Simulation summary

We ran DD-PBE0 on HSE06 geometries on a defect pair of Ga replacing Al and Mg replacing Al in α-aluminum(III) oxide (charge 0, spin 1/2, about C1 symmetry, nucleus: O with 4 Al at 1.88 to 2.03 Å, 2.48 Å from the atom with the most spin) and found that its a_iso(¹⁷O) is -20.9 MHz, its anisotropic ¹⁷O hyperfine coupling constant b (A∥ = a + 2b) is -22.1 MHz, its quadrupolar coupling constant χ of oxygen-17 is -0.92 MHz and its Voronoi spin population of the atom is 0.124 electrons.